First-principles data

When a Zn atom (bonded to 3 O; 3.90 Å from the defect) at an O vacancy holding one H (charge -1; as H on metal; the missing O was bonded to 2 In and 1 Ga; nearest metals Ga at 1.8 Å, In at 2.2 Å, Zn at 2.7 Å, Ga at 3.0 Å and In at 3.2 Å) in InGaZnO4 in a low-density amorphous state at 4.75 g/cm³ is calculated with DFT-r2SCAN (remark: such values missed their lab check; a learned potential made the glass; it may ionize in a larger cell; metals trap two of the electrons, and in HSE06 such forms are almost never as stable as charge +1), the ⁶⁷Zn NQCC (C_Q) is 49.4 MHz and the EFG asymmetry parameter η is 0.66.